{"compound": "Sc₄ZrCu₅(110) surface", "space_group": "P4/mmm, #123", "system": "thickness t = 9.0 Å", "method": "r²SCAN", "work function [eV]": 3.62}
{"compound": "SrAg2Zn", "space_group": "R3m", "system": "(11-20) surface, 4.5 Å film", "method": "LDA", "work function [eV]": 3.51}